{"formula": "β-Ga2O3", "case": "Pd-for-Ga substitution, global-minimum configuration found for each charge state", "xc": "r²SCAN", "remark": "the supercell may bias an open shell's anisotropy; not checked against measurements", "∂E^f/∂ε_biax, (001) plane, tensile ε > 0, q = -1, E_F = VBM [meV/%]": -159, "strain sensitivity of the charged-state formation energy at the VBM, q = -1, uniaxial tensile stress along [100], signed per unit tensile strain [meV/%]": -34}
{"formula": "CH3F adsorbed on fluorinated α-Al2O3(0001), with 15.3 bridging F per nm²", "case": "coverage 0.73 per nm², intact", "xc": "r²SCAN+rVV10", "Bader charge on the adsorbate (net, positive for electron loss) [e]": 0.01, "VL shift upon adsorption [eV]": -0.20}
{"formula": "B at the Ir(111)/TiN(111) coincidence interface with N-terminated TiN", "case": "1.02 nm² of interface per solute atom, surface cell ratio 16:13, relative rotation 13.9°, residual TiN strain 0.8% / 0.8%", "xc": "r²SCAN", "remark": "this method missed its lab check; an idealized interface, with no sites tried inside the TiN", "Rice-Wang embrittlement energy per solute atom, signed negative for embrittlers and positive for cohesion enhancers, solute ending up on the TiN fracture surface [eV]": -0.77, "shift in the work of separation per unit interface area due to segregation, for cleavage leaving the solute on TiN [J m⁻²]": -0.12}
{"formula": "a-SiO2 with a surface OH coverage of 4.1 per nm²", "case": "reaction O-H* + HfCl4 → O-HfCl3* + HCl at a full inhibitor layer of butanoic acid (bound by nPrCOOH + OH* → C4H7O2* + H2O; 3.4 per nm²), less one molecule per cell,, cell footprint 1.45 nm²", "xc": "r²SCAN+rVV10", "remark": "not checked against measurements; an unconfirmed saddle; one patch of a glass that a learned potential made; the slab has a lower form", "saddle-point energy relative to the isolated reactants [eV]": -1.16, "activation barrier relative to the adsorbed state [eV]": 0.68, "ΔE_TS, inhibited minus uninhibited surface, each at its best site [eV]": -0.43}
{"formula": "H-covered Si(001)-2×1", "case": "reaction H* + H* → H2(g) (recombinative desorption) at neighbouring atoms of two dimers in one row (Si-H and Si-H), 2.36 nm² cell", "xc": "transition-state theory on r²SCAN+rVV10", "remark": "this method missed its lab check on barriers", "log k (base 10, s⁻¹), 400 °C": -3.1, "log k (base 10, s⁻¹), 600 °C": 0.9, "log k (base 10, s⁻¹), 800 °C": 3.3, "log k (base 10, s⁻¹), 1000 °C": 5.1}
{"formula": "cyclo[CH(SiH3)CHCHCHCH] ring on the Ru/Si termination of CsCl-type RuSi(110)", "xc": "rev-vdW-DF2", "remark": "this method missed its lab check on binding energies", "Gibbs free energy change on adsorption (harmonic) at 200 °C and 10 Pa [eV]": -1.00, "Gibbs free energy change on adsorption (harmonic) at 300 °C and 10 Pa [eV]": -0.68, "Gibbs free energy change on adsorption (harmonic) at 400 °C and 10 Pa [eV]": -0.37}
{"formula": "amorphous InGaZnO_x (In/Ga/Zn molar ratio 1/3/6)", "case": "O atom (bonded to 4 Zn at 1.94 to 1.99 Å), pristine structure from quench run 2", "xc": "r²SCAN with semicore states", "remark": "such values missed their lab check; a learned potential made the glass", "C_Q(¹⁷O) [MHz]": 1.36}
{"formula": "freestanding (001)-oriented tetragonal ZrO2 (P42/nmc) thin film with a thickness of 6 cation layers", "case": "orientation given for a 3.6 × 3.6 × 5.2 Å bulk cell, excess oxygen bound as peroxide, 1 O per 26 Å² cell on each surface", "xc": "r²SCAN+rVV10", "remark": "not checked against measurements", "σ_surf along the 5.08 Å cell vector (tension-positive convention) [N/m]": 2.22, "τ_⊥ (surface stress normal to the 5.08 Å cell edge, tension positive) [N/m]": 2.22, "shear surface stress abs(f_12) (axis 1 along the 5.08 Å lattice vector) [N/m]": 5.88}
{"formula": "Ru at the grain boundary of a Σ3 (112)[1-10] symmetric tilt bicrystal of fcc Cu", "case": "areal solute density 1.6 atoms/nm²", "xc": "GGA-PBEsol", "remark": "the same calculation in r2SCAN missed its lab check", "min. E_seg, E(most stable segregation site) − E(most stable site in bulk Cu) [eV]": -0.08}
{"formula": "4H-SiC", "sg": "P63mc", "case": "Ca on Si's site, in its lowest form at each charge", "xc": "DD-r²SCAN", "remark": "not checked against measurements", "lowest eigenvalue of the elastic dipole tensor in charge state -2, with the Fermi level at the VBM (positive for lattice expansion) [eV]": 21.8, "intermediate principal double-force moment of the defect (elastic dipole, positive = expansive), charge -2, Fermi level at the top of the valence band [eV]": 21.8, "P_1 in the -2 charge state for E_F = E_v (elastic dipole principal values ordered P_1 ≥ P_2 ≥ P_3, positive for dilatation of the crystal) [eV]": 23.0}
{"formula": "reaction Pt(acac)* → Pt(CH3C(O)CHC(CH2)O)* + H* on Pt(111)", "case": "acac: acetylacetonate", "xc": "rev-vdW-DF2", "remark": "this method puts whole depositions too far uphill", "ΔE_r (each adsorbed species calculated separately) [eV]": -0.24}
{"formula": "(001)-stacked superlattice of SrO and BaO, both in the sodium chloride structure", "case": "3 and 1 cation planes in turn, stress-free, space group P4/mmm, pseudocubic axes a ≤ b, single domain at 0 K and fixed strain", "xc": "GGA-PBEsol", "remark": "not checked against measurements", "out-of-plane ε_r between E = ±1 MV/cm": 62.4, "induced polarization perpendicular to the layers at E = 1 MV/cm [μC/cm²]": 5.44, "stored energy density ∫E dP from 0 to 1 MV/cm normal to the layers [J/cm³]": 2.23}
{"formula": "amorphous In-Ga-Zn oxide (In:Ga:Zn = 3:1:2)", "case": "In atom (bonded to 6 O at 2.07 to 2.55 Å), defect-free, quenched sample 1", "xc": "LAK on r²SCAN geometries", "remark": "such values missed their lab check, which had only other elements; a learned potential made the glass", "nuclear quadrupole interaction constant C_Q(¹¹⁵In) [MHz]": -336}
{"formula": "Ir", "sg": "Fm-3m, cubic", "case": "freestanding 0.95 nm (110) film, d = 7 ML, current parallel to [1-10], T = 300 K", "xc": "PBEsol + non-self-consistent spin-orbit coupling on rescaled r²SCAN geometries", "remark": "not checked against measurements", "width-normalised ballistic conductance for a chemical potential shift of -0.2 eV [G₀/nm]": 17.0, "width-normalised ballistic conductance for a chemical potential shift of -0.1 eV [G₀/nm]": 17.6, "width-normalised ballistic conductance for a chemical potential shift of +0.1 eV [G₀/nm]": 15.9, "width-normalised ballistic conductance for a chemical potential shift of +0.2 eV [G₀/nm]": 15.4}
{"formula": "otherwise clean germanium(001)-2×1, strained by −1.5% in-plane", "case": "reaction H* + H* → H2(g) (recombinative desorption) at neighbouring atoms of two dimers in one row (Ge-H and Ge-H), cell cross-section 2.48 nm² parallel to the surface", "xc": "transition-state theory on r²SCAN+rVV10", "remark": "this method missed its lab check on barriers", "log k (base 10, s⁻¹), 300 °C": 1.0, "log k (base 10, s⁻¹), 400 °C": 2.9, "log k (base 10, s⁻¹), 500 °C": 4.2}
{"formula": "bare AlN(10-10) surface", "case": "C atom (in CH3; bonded to 3 H, and to Al of the surface) of reacted AlMe2Cl (split into CH3AlCl (on Al and N) and CH3 (on Al)), θ = 1.08 nm⁻²", "xc": "r²SCAN+rVV10", "remark": "other products may be lower", "shortest C-H bond distance [angstrom]": 1.09, "C-H bond length (max) [angstrom]": 1.10, "length of the C-Al bond to the substrate [angstrom]": 1.97, "height above the topmost non-hydrogen atom of the adsorbate-free surface [angstrom]": 2.0}
{"formula": "reaction Hdmpd* → dmpd* + H* on Ru(0001)", "case": "Hdmpd: 2,4-dimethyl-1,3-pentadiene, dmpd: 2,4-dimethylpentadienyl", "xc": "r²SCAN+rVV10//rev-vdW-DF2", "remark": "not checked against measurements", "ΔE_r (each adsorbed species calculated separately) [eV]": -0.64}
{"formula": "freestanding HfO2 membrane with (001) faces and 6 cation layers, derived from the polar oIII polymorph (Pca2_1)", "case": "bulk polarization along c, 1×2 supercell, OH⁻ on the positive termination and H⁺ on the negative one, each at a coverage of 1 per 52 Å² cell", "xc": "PBEsol on r²SCAN+rVV10 geometries", "remark": "not checked against measurements; includes the effect of the field from its faces' net charge; rough, as the bare film leaves this phase", "adsorption energy ΔE_ads of H2O on the bare slab, normalized per pair of surface charges added (negative if stabilizing) [eV]": 0.261}
{"formula": "Al2Ti", "sg": "Cmmm", "case": "0.2 at.% excess Al, with the a axis shorter than b", "xc": "r²SCAN + dilute-defect thermodynamics", "remark": "this method missed its lab check on diffusion in compounds", "c-axis effective activation energy for diffusion mediated by Al vacancies at 300 °C, E_f + E_m [eV]": 3.30, "effective activation energy of Al interstitial diffusion along the c axis at 300 °C (formation + migration) [eV]": 3.55}
{"formula": "protonation of adsorbed acac by HCOOH* to form Hacac* and HCOO* on Mo(111)", "case": "Hacac: acetylacetone (enol), acac: acetylacetonate", "xc": "rev-vdW-DF2", "remark": "this method missed its lab check", "energy barrier measured from the isolated adsorbed reactants [eV]": 0.77}
{"formula": "H-precovered Al0.25Ga0.75N(0001), reaction site excepted", "case": "reaction CH3* + H* → CH4(g) (recombinative desorption) at two neighbouring top atoms (Ga-CH3 and Ga-H), H adatoms at 0.75 per surface atom, 1.04 nm² cell", "xc": "transition-state theory on RPBE//r²SCAN+rVV10", "remark": "r2SCAN+rVV10 missed its lab check on barriers; one random arrangement of the alloy", "log k (base 10, s⁻¹), 700 °C": 1.1, "log k (base 10, s⁻¹), 900 °C": 3.1, "log k (base 10, s⁻¹), 1100 °C": 4.6}
{"formula": "Br atom transfer from adsorbed SiH3Br to the Si-terminated Mo3Si(110) surface, leaving SiH3*", "xc": "rev-vdW-DF2", "remark": "this method missed its lab check; it probably has a faster way to split", "E_TS − E_IS, with the adsorbed reactant as initial state [eV]": 0.13, "E_a,app (from the gas-phase reactant) [eV]": -1.51}
{"formula": "elementary step SiF2N(CH3)2* + * → SiFN(CH3)2* + F* on tetragonal MoSi2(112) with Si termination", "xc": "r²SCAN+rVV10//rev-vdW-DF2", "remark": "the same calculation in rev-vdW-DF2 missed its lab check", "E_TS − E_IS, with the adsorbed reactant as initial state [eV]": 0.84}
{"formula": "Al3Sc", "sg": "Pm-3m, cubic", "case": "Cl bound to the Sc vacancy, Cl coordinated by 12 Al", "xc": "RPBE on rescaled r²SCAN geometries", "remark": "not checked against measurements", "E_b of interstitial Cl to the vacancy (no ZPE, E_b > 0 for attraction) [eV]": 2.57, "energy released when the vacancy captures an interstitial Cl atom (positive if exothermic, with r²SCAN zero-point correction) [eV]": 2.58}
{"formula": "Mo(HF)(NH)F on Mo/N-terminated β-Mo2N(001)", "xc": "optB88-vdW//rev-vdW-DF2", "remark": "the same calculation in rev-vdW-DF2 missed its lab check; some starts fell apart, so it may be short-lived", "formation energy relative to Mo(s), HF(g), NH3(g) and H2(g) [eV]": -2.07}
{"formula": "InP", "case": "vacant In site, charge 0, spin 1/2, about Cs symmetry, nucleus: P with 4 In at 2.54 to 2.60 Å, 2.6 Å from the atom with the most spin, mean of 2 alike", "xc": "DD-PBE0 on HSE06 geometries", "remark": "a lower, rearranged state exists; the state is in doubt; the isotropic part lacks core polarization", "isotropic hfcc a(³¹P) [MHz]": 167, "b(³¹P) (A∥ = a + 2b) [MHz]": 16.0}
{"formula": "CH3C(ads) on CoSi(100), mixed Co–Si termination", "case": "1.17 nm² of surface per periodic cell", "xc": "rev-vdW-DF2", "WF at 0.9 per nm² [eV]": 4.58, "adsorbate Bader charge, averaged over the adlayer, at 0.9 adsorbates/nm² [e]": -1.52, "WF at 2.6 per nm² [eV]": 4.27, "adsorbate Bader charge, averaged over the adlayer, at 2.6 adsorbates/nm² [e]": -1.52, "WF at 4.3 per nm² [eV]": 3.98, "adsorbate Bader charge, averaged over the adlayer, at 4.3 adsorbates/nm² [e]": -1.52}
{"formula": "bare tungsten(110)", "case": "reaction HfCp(NMe2)3 → Hf(C5H5)(NMe2)2* + NMe2* (HfCp(NMe2)3 = (cyclopentadienyl)tris(dimethylamido)hafnium) at a full inhibitor layer of iodoethane (bound by EtI → C2H4* + I* + ½ H2; 2.7 per nm²), cell footprint 1.48 nm²", "xc": "rev-vdW-DF2//r²SCAN+rVV10", "remark": "not checked against measurements; the inhibitors move aside, over an unknown barrier", "saddle-point energy relative to the isolated reactants [eV]": 1.60, "activation barrier relative to the adsorbed state [eV]": 2.25, "ΔE_TS, inhibited minus uninhibited surface, each at its best site [eV]": 3.98, "reaction energy from the separated reactants to the adsorbed products [eV]": -0.09}
{"formula": "Ta", "sg": "Im-3m, cubic", "case": "isolated [111] nanowire with a diameter of 0.57 nm, made, periodic cell containing 4 atoms", "xc": "PBEsol on rescaled r²SCAN geometries", "remark": "partly reconstructed from the ideal cut", "g(E_F), electronic density of states per atom at the Fermi level [states/(eV atom)]": 1.19}
{"formula": "a-Ga-Zn-O (cation ratio Ga:Zn = 1:2)", "case": "Zn atom (neighbours O at 1.91, 1.98, 2.00 and 2.04 Å; nearest metal Zn at 2.73 Å; 3.41 Å from the defect) at interstitial H (charge 0; as H on metal; nearest metals Zn at 1.7 Å, Ga at 1.9 Å, Ga at 2.7 Å, Zn at 2.9 Å and Ga at 2.9 Å)", "xc": "r²SCAN", "remark": "a learned potential made the glass; the structure isn't a minimum in HSE06; the isotropic part lacks core polarization; this form is never the stable one in HSE06", "isotropic ⁶⁷Zn hyperfine coupling constant [MHz]": -6.4, "⁶⁷Zn hyperfine tensor eigenvalue closest to zero [MHz]": -5.3, "intermediate-magnitude principal value of the ⁶⁷Zn hyperfine tensor [MHz]": -6.6, "principal value of A(⁶⁷Zn) with the largest magnitude [MHz]": -7.4}
{"formula": "Cu2O", "sg": "Pn-3m", "case": "interstitial Zn", "xc": "HSE06", "remark": "a lower state may be missing; a further charge may be stable; this method missed its lab check", "minimum stable charge q_min [e]": 0.00}
{"formula": "gas-phase dissociative electron attachment e⁻ + tBuCl → CH3CClCH3 + CH3⁻", "case": "parent molecule: tert-butyl chloride", "xc": "PBE0-D3(BJ)//ωB97X-D3(BJ)", "remark": "not checked against measurements", "0 K thermochemical threshold energy [eV]": 3.57}